DFT results

hydroxylated wurtzite ZnO(0001) (5.6 bridging OH/nm²), C atom (in C4H13N2OSn; bonded to 3 H and N; one of 4 alike) of the adsorbed product of the step O-Sn(NMe2)3* + H2O → O-Sn(NMe2)2(OH)* + HNMe2 (earlier: Sn(NMe2)4 binds at O-H and loses NMe2 as HNMe2), θ = 0.92 nm⁻² by PBEsol ΔSCF on r2SCAN+rVV10 geometries (remark: not checked against measurements; the slab has an unscreened polarization field; the product may have lower forms) => core-level C 1s binding-energy shift (relative to C bonded to 3 H and N in gaseous Sn(NMe2)4) -2.18 eV
fluorinated monoclinic HfO$_2$($\bar{1}$11) with a surface F density of 18.3 × 10¹⁴ cm⁻², C atom (bonded to H and 2 C, and to Hf of the surface) of intact adsorbed MgCp2, θ = 0.76 nm⁻² by PBEsol ΔSCF on r2SCAN+rVV10 geometries (remark: not checked against measurements; the surface is metastable, as it has a lower form; partly dissociated, with a bond stretched by over 18%; a bond of the surface opens) => core-level C 1s binding-energy shift (relative to C bonded to H, 2 C and Mg in gaseous MgCp2) 1.17 eV
($\bar{1}$11)-oriented monoclinic ZrO$_2$ after surface hydroxylation (4.5 × 10¹⁴ OH/cm² in bridging sites), C atom (bonded to H and 3 F) of intact adsorbed CHF3, θ = 0.75 nm⁻² by HSE06 ΔSCF on r2SCAN+rVV10 geometries (remark: not checked against measurements; less sure, as electrons probably drifted into a level that the hole pulls down) => core-level C 1s binding-energy shift (relative to C bonded to H and 3 F in gaseous CHF3) -1.43 eV
amorphous SiO$_2$ bearing 4.1 OH groups per square nanometer, C atom (in a molecule with no bond to the surface; bonded to O and 3 C) of intact adsorbed tBuOH, θ = 0.69 nm⁻² by PBEsol ΔSCF on r2SCAN+rVV10 geometries (remark: not checked against measurements; one small patch, and a learned potential made the glass; the surface is metastable, as it has a lower form) => core-level C 1s binding-energy shift (relative to C bonded to O and 3 C in gaseous tBuOH) 0.06 eV
amorphous InGaZnO$_4$ bearing 6.9 OH groups per square nanometer, C atom (bonded to 3 H and N; one of 8 alike) of intact adsorbed Hf(NMe2)4, θ = 0.86 nm⁻² by HSE06 ΔSCF on r2SCAN+rVV10 geometries (remark: not checked against measurements; one small patch, and a learned potential made the glass; the surface is metastable, as it has a lower form) => core-level C 1s binding-energy shift (relative to C bonded to 3 H and N in gaseous Hf(NMe2)4, a mean over 8 such atoms) -0.47 eV
amorphous Al$_2$O$_3$ bearing 7.2 OH groups per square nanometer, C atom (in a molecule with no bond to the surface; bonded to O and Ru; one of 3 alike) of intact adsorbed tricarbonyl(1,3-cyclohexadiene)ruthenium, θ = 0.90 nm⁻² by PBEsol ΔSCF on r2SCAN+rVV10 geometries (remark: not checked against measurements; one small patch, and a learned potential made the glass; the surface is metastable, as it has a lower form) => core-level C 1s binding-energy shift (relative to C bonded to O and Ru in gaseous Ru(chd)(CO)3) -0.32 eV
uncovered (111) face of copper, C atom (bonded to H, O and 2 C; C-O 1.44 Å, C-C 1.51 Å; one of 3 alike) of intact adsorbed Ti(OiPr)4, θ = 0.67 nm⁻² by RPBE ΔSCF on r2SCAN+rVV10 geometries (remark: not checked against measurements) => core-level C 1s binding-energy shift (relative to C bonded to H, O and 2 C in gaseous Ti(OiPr)4, after adding the adsorbate-free surface's work function) -0.62 eV
SiO$_2$/4H-SiC (polar faces), C atom (bonded to 3 Si at 1.77 to 1.79 Å; 2.4 Å from the defect's centre; 1.0 Å into the 4H-SiC from the interface at the Si face (0001) of 4H-SiC) at a Si vacancy with added 2 H (charge -2; 3.4 Å into the 4H-SiC from the interface at the Si face (0001) of 4H-SiC) in a stack by PBEsol ΔSCF on HSE06 geometries (remark: atoms' shifts narrowly missed their lab check; one small model of the interface) => core-level C 1s binding-energy shift (relative to the mean line inside the 4H-SiC without the defect) -2.26 eV, initial-state part of the C 1s shift (relative to the mean line inside the 4H-SiC without the defect) -2.34 eV, final-state (screening) part of the C 1s shift (relative to the mean line inside the 4H-SiC without the defect) 0.08 eV
bare (101) surface of anatase TiO$_2$, C atom (in C2H6N; bonded to 3 H and N; one of 2 alike) of the adsorbed product of the step Ta(NMe2)5 → Ta(NMe2)4* + NMe2*, θ = 0.86 nm⁻² by HSE06 ΔSCF on r2SCAN+rVV10 geometries (remark: not checked against measurements; the product may have lower forms) => core-level C 1s binding-energy shift (relative to C bonded to 3 H and N in gaseous Ta(NMe2)5) -0.05 eV
uncovered (0001) face of ruthenium, C atom (bonded to O and 2 C; one of 3 alike) of intact adsorbed Ru(acac)3, θ = 0.63 nm⁻² by r2SCAN ΔSCF on r2SCAN+rVV10 geometries (remark: not checked against measurements; partly dissociated, with a bond stretched by over 18%) => core-level C 1s binding-energy shift (relative to C bonded to 4 H in gaseous CH4, after adding the adsorbate-free surface's work function) 0.20 eV, initial-state part of the C 1s shift (relative to C bonded to 4 H in gaseous CH4, after adding the adsorbate-free surface's work function) 4.46 eV, final-state (screening) part of the C 1s shift (relative to C bonded to 4 H in gaseous CH4, after adding the adsorbate-free surface's work function) -4.26 eV
Ir(111)-(2×2)-O (θ = 1/4, fcc sites), C atom (in C4CrO4; bonded to O and Cr; one of 3 alike) of reacted Cr(CO)6 (split into C4CrO4 (on Ir), CO2 (with O from the slab, with no bond to the surface) and CO (on Ir)), θ = 0.98 nm⁻² by r2SCAN ΔSCF on r2SCAN+rVV10 geometries (remark: not checked against measurements; other products may be lower) => core-level C 1s binding-energy shift (relative to C bonded to O and Cr in gaseous Cr(CO)6, after adding the adsorbate-free surface's work function) -2.18 eV, initial-state part of the C 1s shift (relative to C bonded to O and Cr in gaseous Cr(CO)6, after adding the adsorbate-free surface's work function) 0.20 eV, final-state (screening) part of the C 1s shift (relative to C bonded to O and Cr in gaseous Cr(CO)6, after adding the adsorbate-free surface's work function) -2.38 eV
uncovered (110) face of tungsten, C atom (bonded to 3 H and C; one of 3 alike) of intact adsorbed NEt3, θ = 0.88 nm⁻² by r2SCAN ΔSCF on r2SCAN+rVV10 geometries (remark: not checked against measurements; the hole is probably overscreened in this small cell; a charge-transfer final state, so the main line may lie higher) => core-level C 1s binding-energy shift (relative to C bonded to 3 H and C in gaseous NEt3, after adding the adsorbate-free surface's work function) 0.21 eV, final-state (screening) part of the C 1s shift (relative to C bonded to 3 H and C in gaseous NEt3, after adding the adsorbate-free surface's work function) -1.67 eV